At the DFT-r2SCAN level, a Zn atom (bonded to 4 O; 3.30 Å from the defect) at an O vacancy (charge +2; the missing O was bonded to 1 In, 1 Ga and 1 Zn; nearest metals Ga at 1.8 Å, Zn at 1.8 Å, In at 2.2 Å, Zn at 2.8 Å and Zn at 3.3 Å) in low-density a-InGaZnO$_4$ (ρ = 5.53 g/cm³) (remark: not checked against measurements; a learned potential made the glass; without the cell's charged background, about 0.2 eV higher per unit of positive charge; with the core hole its sign may differ) shows a ΔE$_B$(Zn 1s, initial state) with respect to the pristine-film Zn average of -0.24 eV and an initial-state contribution to the Zn 1s binding energy shift, referenced to the same atom with no defect present of -0.22 eV.